According to r2SCAN, Sn_Cu (site 2 of 2) in orthorhombic BaCu₃O₄ (barium copper oxide) (Cmmm) (1 of 12 replaced) (remark: doubtful) has a total spin moment ms of the cell of 3 μB and a maximum local spin moment of 0.570 μB. According to BEEF-vdW, K2Cu3Se4O12 (P-1) has a maximum local spin moment of 0.629 μB. At the r2SCAN level, rhombohedral Ta-Co-Ni compound TaCo₂Ni (R3̄m) (remark: doubtful: it includes the strain energy of another functional's geometry) shows a formation energy per atom of -0.17 eV/atom. According to PET-OMat-S (machine-learned potential), Cs5AgBr4 (I4/mmm) (remark: without LO-TO splitting) has a maximum zone-center phonon frequency (no LO-TO splitting) of 85 cm^-1. At the EAM (force field) level, a (112̄0)-oriented rhombohedral Pt-Ag compound Pt₃Ag surface (R3̄m) (4.1 Å slab) shows an E_surf of 2.25 J m⁻². According to r2SCAN, CdHg2Zn2S5 (R3m) has a reciprocal of the direction-averaged inverse hole effective mass of 0.303 mₑ. At the r2SCAN level, CaMgRh2Ge2 (C2/m) shows a N(E) within ~0.4 eV of EF of 0.446 states/eV per atom. At the r2SCAN level, Mg substituting for Zn in UNi4Zn (F-43m) (1 in 4) shows a lattice parameter along the a axis of 6.812 Å, a mean distance between the dopant and its 16 nearest neighbours of 2.862 Å and a per-atom volume change ΔV/V0 of 0.891 %.